Computed values

Q: What does AMSET (r²SCAN's bands fitted to HSE06's, with spin-orbit coupling) give for monoclinic Ca4SbBr5 (P2/m)?
A: The μp from AMSET at room temperature and 10¹⁹ holes/cm³ is 14 cm² V⁻¹ s⁻¹.